Simulation summary

- monoclinic LaCo3O6 (C2/m): DFT-r2SCAN bulk modulus B 163 GPa
- rhombohedral CrZrV2O6 (R3): DFT-r2SCAN (remark: the magnetic order is undecided) maximum local magnetic moment 2.39 μB, magnetization 0.00 T